Computed values

Within HSE06 on r²SCAN geometries, an O atom (neighbours Ga at 1.85 Å (which has 3 O), Ga at 1.93 Å (4 O), Ga at 1.94 Å (4 O); 3.0 Å from the defect) at an O vacancy (charge +1; the missing O was bonded to 1 In and 2 Ga; nearest metals Ga at 1.8 Å, Ga at 2.0 Å, In at 2.5 Å, In at 3.2 Å and Ga at 3.7 Å) in amorphous InGaZnO4 (cooled at 3 K/ps) (remark: a learned potential made the glass; this form is never the stable one in HSE06) is found to have a s-like net spin within the atom's PAW radius of 0.005 electrons and a l = 1 projected spin population in the atom's PAW augmentation sphere of 0.046 electrons.